Computed values

formula & symmetry & case & theory & work function [eV] \\
\hline
Zr3ZnN & Cmcm & (011) surface & LDA & 3.78 \\